{"formula": "BAl7N8", "sg": "Cm", "xc": "PBEsol", "mean distance d_avg of the 4 nearest atoms from the B site [Å]": 1.660}
{"formula": "ordered In0.5Ga0.5BN2", "sg": "Pm", "xc": "r2SCAN", "mean distance d_avg of the 4 nearest atoms from the B site [Å]": 1.823}
{"formula": "BAl2AsSb2", "sg": "Cm", "xc": "PBEsol", "mean distance d_avg of the 4 nearest atoms from the B site [Å]": 2.267}
{"formula": "InB3Al2N6", "sg": "Cm", "xc": "PBEsol", "mean distance d_avg of the 4 nearest atoms from the B site [Å]": 1.702}
{"formula": "Ga3BAs3Sb", "sg": "Cm", "xc": "r2SCAN", "mean distance d_avg of the 4 nearest atoms from the B site [Å]": 2.255}
{"formula": "In4B2P5As", "sg": "Pm", "xc": "PBE", "mean distance d_avg of the 4 nearest atoms from the B site [Å]": 2.114}
{"formula": "In4B2As3Sb3", "sg": "C2", "xc": "r2SCAN", "mean distance d_avg of the 4 nearest atoms from the B site [Å]": 2.234}
{"formula": "B5AlSb6", "sg": "Cm", "xc": "PBEsol", "mean distance d_avg of the 4 nearest atoms from the B site [Å]": 2.296}
{"formula": "InGa4BN6", "sg": "Cm", "xc": "PBEsol", "mean distance d_avg of the 4 nearest atoms from the B site [Å]": 1.715}